DFT results

According to PBEsol, NbW6MoPt4 (Pm) (+1% biaxial strain in the (010) plane) has an average DOS within approximately ±0.4 eV of the Fermi level of 0.709 states/eV per atom, a strain energy per atom of 4.800 meV per atom and a mean in-plane stress (negative in compression) of 4.913 GPa.
At the PBEsol level, NbWAl10 (P312) (remark: doubtful) shows an average DOS within approximately ±0.4 eV of the Fermi level of 0.306 states/eV per atom.
At the PBE level, LaYB6C6 (R3m) shows an average DOS within approximately ±0.4 eV of the Fermi level of 0.192 states/eV per atom.
According to PBEsol, Sn2Si4CGe5 (Cm) (under an applied pressure of 2 GPa) has an average DOS within approximately ±0.4 eV of the Fermi level of 0.127 states/eV per atom.
At the PBEsol level, MnFe2 (C2/m) (under uniaxial strain of -0.75% in the [100] direction) (remark: doubtful) shows an average DOS within approximately ±0.4 eV of the Fermi level of 1.173 states/eV per atom, a max. atomic spin moment m_s of 1.372 μ_B, a strain energy per atom of 0.746 meV per atom and a σ_uniaxial (tensile > 0) of -2.883 GPa.
According to LDA, Hf5ZrN6 (P-6m2) (under an applied pressure of 16 GPa) has an average DOS within approximately ±0.4 eV of the Fermi level of 0.239 states/eV per atom.
At the PBE level, CoPt2Ni (Cmmm) (+1.5% biaxial strain parallel to (100)) (remark: not the ground state) shows an average DOS within approximately ±0.4 eV of the Fermi level of 1.525 states/eV per atom and a max. atomic spin moment m_s of 1.908 μ_B.
According to PBEsol, CuTe (copper monotelluride) (P6_3/mmc) (under an applied pressure of 2.5 GPa) has an average DOS within approximately ±0.4 eV of the Fermi level of 0.321 states/eV per atom.
According to optB88-vdW, YBCO (YBa2Cu3O7) (+3% uniaxial strain along [100], other dimensions held) (remark: doubtful) has an average DOS within approximately ±0.4 eV of the Fermi level of 0.329 states/eV per atom.
At the r2SCAN level, HfCoPt6 (P4/mmm) shows an average DOS within approximately ±0.4 eV of the Fermi level of 0.637 states/eV per atom and a max. atomic spin moment m_s of 2.447 μ_B.
At the PBE level, Ti3Si3C5 (Cm) shows an average DOS within approximately ±0.4 eV of the Fermi level of 0.248 states/eV per atom.
At the r2SCAN level, ordered Mo0.75W0.25Si2 (Immm) (+1.5% biaxial strain parallel to (010)) shows an average DOS within approximately ±0.4 eV of the Fermi level of 0.092 states/eV per atom, a strain energy per atom of 9.051 meV per atom and a mean in-plane stress (negative in compression) of 7.199 GPa.
According to PBE, Si8C7Ge (Pm) (+2.25% uniaxial strain along [001]) has an average DOS within approximately ±0.4 eV of the Fermi level of 0.087 states/eV per atom, a strain energy per atom of 5.637 meV per atom and a σ_uniaxial (tensile > 0) of 6.960 GPa.
At the PBE level, LiNiP (Pnma) shows an average DOS within approximately ±0.4 eV of the Fermi level of 0.437 states/eV per atom.
According to PBEsol, RuRhCo2Al4 (Pmm2) (uniaxial ε_[001] = +1.5%, ε_⊥ = 0) has an average DOS within approximately ±0.4 eV of the Fermi level of 0.410 states/eV per atom, a strain energy per atom of 2.951 meV per atom and a σ_uniaxial (tensile > 0) of 5.339 GPa.
At the PBE level, HfTiV2O8 (P2) (+1.6% biaxial strain in the (001) plane, other dimensions held) shows an average DOS within approximately ±0.4 eV of the Fermi level of 0.377 states/eV per atom, a near-E_F spin polarization of 98.45 %, a max. atomic spin moment m_s of 1.059 μ_B and a mean in-plane stress (negative in compression) of 5.720 GPa.
According to LDA, lautite (CuAsS) (Pnma) (+1% biaxial strain in the (001) plane) has an average DOS within approximately ±0.4 eV of the Fermi level of 0.113 states/eV per atom, a strain energy per atom of 1.099 meV per atom and a mean in-plane stress (negative in compression) of 0.998 GPa.
At the PBEsol level, TaNb2WCo8 (R3m) (spin polarisation off) shows an average DOS within approximately ±0.4 eV of the Fermi level of 1.573 states/eV per atom.
According to optB88-vdW, ZrWGe4 (P2) (+0.5% biaxial strain parallel to (001)) has an average DOS within approximately ±0.4 eV of the Fermi level of 0.359 states/eV per atom.
At the r2SCAN level, WHf2SiO8 (P3m1) shows an average DOS within approximately ±0.4 eV of the Fermi level of 0.368 states/eV per atom.
At the r2SCAN level, ordered W0.375Mo0.625N (P-6m2) shows an average DOS within approximately ±0.4 eV of the Fermi level of 0.364 states/eV per atom.
At the PBE level, simple cubic bismuth (optimized from Pm-3m input geometry) (remark: doubtful) shows an average DOS within approximately ±0.4 eV of the Fermi level of 0.578 states/eV per atom.
At the PBEsol level, MoFeNi2P2 (Amm2) (+2% biaxial strain parallel to (001)) shows an average DOS within approximately ±0.4 eV of the Fermi level of 0.659 states/eV per atom, a near-E_F spin polarization of -30.62 %, a max. atomic spin moment m_s of 1.976 μ_B, a strain energy per atom of 8.804 meV per atom and a mean in-plane stress (negative in compression) of 6.232 GPa.
At the PBE level, Nb2Si4C3Ge3 (P3m1) shows an average DOS within approximately ±0.4 eV of the Fermi level of 0.306 states/eV per atom.